Computed values

According to r2SCAN meta-GGA, InAl₂P₃(101) (space group Cc) (P termination above InAl₂P) has a mean surface energy of 0.92 J/m², an empty surface states below conduction bottom of 0.37 eV and a mean tensile surface stress averaged over directions of 0.5 N/m.

According to r2SCAN+rVV10 with HSE06 band edges, Te vacancy in MgCd2Te3 (space group Cc) (site 4a at 0.37 0.08 0.12) (remark: further charges may be stable) has a transition level above valence band (+2/0) of 0.99 eV, a transition level below conduction band (+2/0) of 1.16 eV, a transition level above valence band (0/-2) of 1.84 eV and a transition level below conduction band (0/-2) of 0.31 eV.

According to HSE06 hybrid DFT, the N-Al pair (NO–AlGa) in monoclinic Ga₂O₃ has a transition level above valence band (+1/0) of 1.64 eV, a transition level below conduction band (+1/0) of 2.54 eV, a transition level above valence band (0/-1) of 2.53 eV and a transition level below conduction band (0/-1) of 1.65 eV.

According to r2SCAN+rVV10, In₄AsP₃ (space group Amm2) has a formation energy of -0.35 eV/atom.

At the r2SCAN+rVV10 level, Ba₂Ca₂BiSbS(112) (space group I4mm) (half a plane of Ca termination above Ba and Bi, from the bulk band edges) shows an electron affinity of 2.00 eV.

At the r2SCAN with HSE06 band edges level, a N vacancy (VN) in β-Ca₃N₂ (in the growth that favours it most) (remark: further charges may be stable) shows a formation energy with Fermi level in mid gap of 0.39 eV.

At the r2SCAN+rVV10 with HSE06 band edges level, N on the S site (NS) in Cu₂Al₂Te₃S (space group C2) (in the growth that favours it most) shows a formation energy with Fermi level at valence band top (charge 0) of 2.71 eV and a formation energy with Fermi level at valence band top (charge -1) of 2.76 eV.

According to HSE06 hybrid DFT, BaPb₂(CO₃)₂F₂(101̄1) (space group R3̄m) (Pb termination above O (out of 3 O), F, C, 2 O (out of 3 O) and Ba, from the bulk band edges) has an electron affinity of 0.66 eV.

According to HSE06 hybrid DFT, P on the Si site (PSi) in BaSi₇N₁₀ (space group Pc) (site 2a at 0.42 0.03 0.34) has a transition level above valence band (+1/-1) of 3.78 eV and a transition level below conduction band (+1/-1) of 1.49 eV.

According to r2SCAN+rVV10, the (100) surface of Ca5Bi3O (space group I4/mcm) (ending in Ca2Bi over CaBiO) has a surface energy of 0.71 J/m2.

At the r2SCAN+rVV10 level, C₂₄H₂₄Cl₆Cu₂N₄O₈(001) (space group P1̄) (Cl (out of CCl) termination above Cl, C, 2 H, Cl (out of CCl), H, C (out of CH), OH, C, CuO₂H₂ (out of CuO₂H₃) and O, from the bulk band edges) shows an ionization potential of 6.09 eV.

At the HSE06 hybrid DFT level, the (001) surface of Gd2W4O15 (space group P21/c) (ending in O over Gd and O, from the bulk band edges) shows an electron affinity of 1.53 eV.

At the HSE06 hybrid DFT level, the (100) surface of BaB4O7 (space group Pnma) (ending in 2 O over 2 B, from the bulk band edges) shows an electron affinity of -1.01 eV.

According to HSE06 hybrid DFT, a random mixed crystal of Gd₁.₇₅In₀.₂₅O₃ (space group Ia3̄) has a computed band gap of 4.65 eV.

At the r2SCAN with HSE06 band edges level, Eu on Sc's site in ScAlO3 perovskite (space group Pnma) shows a zero phonon line (hole capture at charge -1) of 4.23 eV, a relaxation energy (hole capture at charge -1) of 0.74 eV, a mean phonon energy (hole capture at charge -1) of 76 meV, a lower bound on the Huang Rhys factor (hole capture at charge -1) of 9.7, a classical barrier to nonradiative capture (hole capture at charge -1) of 4.12 eV and an emission peak if radiative (hole capture at charge -1) of 3.49 eV.

At the r2SCAN+rVV10 with HSE06 band edges level, O on the Sb site (OSb) in InGa₂Sb₃ (space group Cc) (site 4a at 0.37 0.41 0.11) shows a transition level above valence band (+1/-1) of 0.17 eV and a transition level below conduction band (+1/-1) of 0.48 eV.